Computed values

With DD-RSH-CAM with spin-orbit coupling, we obtain for ordered Na2.5Li0.5Sb [#59] a computed excess of the least direct gap over the band gap by DD-RSH-CAM of 0.00 eV.
With DD-RSH-CAM with spin-orbit coupling, we obtain for BaK2Sb2Sr [#187] a computed excess of the least direct gap over the band gap by DD-RSH-CAM of 0.11 eV.
With DD-RSH-CAM with spin-orbit coupling, we obtain for As4Ga2GeZn [#82] a computed excess of the least direct gap over the band gap by DD-RSH-CAM of 0.02 eV.
Calculations on chalcopyrite P2SiZn with DD-RSH-CAM with spin-orbit coupling yield a computed excess of the least direct gap over the band gap by DD-RSH-CAM of 0.00 eV.
Calculations on KS2Sb [#15] with DD-RSH-CAM with spin-orbit coupling yield a computed excess of the least direct gap over the band gap by DD-RSH-CAM of 0.00 eV.
With DD-RSH-CAM with spin-orbit coupling, we obtain for CsH2P [#38] a computed excess of the least direct gap over the band gap by DD-RSH-CAM of 0.32 eV.
Calculations on NaInSe2 [R-3m] with DD-RSH-CAM with spin-orbit coupling yield a computed excess of the least direct gap over the band gap by DD-RSH-CAM of 0.28 eV.
Calculations on BCsS4Si [#82] with DD-RSH-CAM with spin-orbit coupling yield a computed excess of the least direct gap over the band gap by DD-RSH-CAM of 0.42 eV.
Calculations on RbKIF2 [I4/mmm] with DD-RSH-CAM with spin-orbit coupling yield a computed excess of the least direct gap over the band gap by DD-RSH-CAM of 0.00 eV.
With DD-RSH-CAM with spin-orbit coupling, we obtain for Cl6K2Pb [#14] a computed excess of the least direct gap over the band gap by DD-RSH-CAM of 0.02 eV.
Calculations on AlCl6Fr3 [#84] with DD-RSH-CAM with spin-orbit coupling yield a computed excess of the least direct gap over the band gap by DD-RSH-CAM of 0.01 eV.
Calculations on monoclinic O3Y2 with DD-RSH-CAM with spin-orbit coupling yield a computed excess of the least direct gap over the band gap by DD-RSH-CAM of 0.24 eV.
With DD-RSH-CAM, we obtain for AlLi3P2 [#72] a computed excess of the least direct gap over the band gap by DD-RSH-CAM of 0.03 eV.
Calculations on CaMg2N2 [#164] with DD-RSH-CAM yield a computed excess of the least direct gap over the band gap by DD-RSH-CAM of 0.00 eV.
With DD-RSH-CAM with spin-orbit coupling, we obtain for PbMg2I6 [P-3m1] a computed excess of the least direct gap over the band gap by DD-RSH-CAM of 0.00 eV.
Calculations on ordered TlBr0.5Cl0.5 [#166] with DD-RSH-CAM with spin-orbit coupling yield a computed excess of the least direct gap over the band gap by DD-RSH-CAM of 0.00 eV.
Calculations on Hg2TeBr6 [P1] with DD-RSH-CAM with spin-orbit coupling yield a computed excess of the least direct gap over the band gap by DD-RSH-CAM of 0.09 eV.
With DD-RSH-CAM with spin-orbit coupling, we obtain for BrLaO4Se [#12] a computed excess of the least direct gap over the band gap by DD-RSH-CAM of 0.02 eV.
With DD-RSH-CAM with spin-orbit coupling, we obtain for SrMgC4 [P42/nnm] a computed excess of the least direct gap over the band gap by DD-RSH-CAM of 0.17 eV.
Calculations on LiP2Rb2Y [#115] with DD-RSH-CAM with spin-orbit coupling yield a computed excess of the least direct gap over the band gap by DD-RSH-CAM of 0.27 eV.
With DD-RSH-CAM, we obtain for CN2Na2 [#12] a computed excess of the least direct gap over the band gap by DD-RSH-CAM of 0.22 eV.
Calculations on Na4CdAs2 [R-3m] with DD-RSH-CAM with spin-orbit coupling yield a computed excess of the least direct gap over the band gap by DD-RSH-CAM of 0.19 eV.
With DD-RSH-CAM with spin-orbit coupling, we obtain for ordered Ga0.25Al0.75P [#4] a computed excess of the least direct gap over the band gap by DD-RSH-CAM of 0.00 eV.
Calculations on Mg2ZnP2 [P3m1] with DD-RSH-CAM with spin-orbit coupling yield a computed excess of the least direct gap over the band gap by DD-RSH-CAM of 0.59 eV.
Calculations on As2SSe2 [#36] with DD-RSH-CAM with spin-orbit coupling yield a computed excess of the least direct gap over the band gap by DD-RSH-CAM of 0.10 eV.
With DD-RSH-CAM with spin-orbit coupling, we obtain for InSbSe3 [#62] a computed excess of the least direct gap over the band gap by DD-RSH-CAM of 0.15 eV.
Calculations on BH5Mg [#57] with DD-RSH-CAM yield a computed excess of the least direct gap over the band gap by DD-RSH-CAM of 0.08 eV.
Calculations on Cs2O4SiZn [#82] with DD-RSH-CAM with spin-orbit coupling yield a computed excess of the least direct gap over the band gap by DD-RSH-CAM of 0.00 eV.
Calculations on Li4SrP2 [R-3m] with DD-RSH-CAM with spin-orbit coupling yield a computed excess of the least direct gap over the band gap by DD-RSH-CAM of 0.82 eV.
Calculations on KClO4·H2O [#1] with DD-RSH-CAM yield a computed excess of the least direct gap over the band gap by DD-RSH-CAM of 0.29 eV.
With DD-RSH-CAM with spin-orbit coupling, we obtain for Lu4O9Sr3 [#12] a computed excess of the least direct gap over the band gap by DD-RSH-CAM of 0.03 eV.
With DD-RSH-CAM with spin-orbit coupling, we obtain for CsTl3Cl4 [Im-3m] a computed excess of the least direct gap over the band gap by DD-RSH-CAM of 0.00 eV.